DFT results

| formula | system | functional | kinetic energy of the molybdenum atom's motion normal to the surface at 162.01 fs into the trajectory [eV] | kinetic energy of the molybdenum atom's motion normal to the surface at 206.92 fs into the trajectory [eV] |
|---|---|---|---|---|
| bare β-Mo2N(001) | recoil ejection of Mo from the surface, PKA: Mo with 2 Mo–N bonds to the surface, depth from topmost atom: 0.43 Å, E_PKA = 7.835 eV, direction: outward normal, cell: 1.44 nm², temperature: 0 K, one trajectory | r2SCAN molecular dynamics | 0.68 | 0.52 |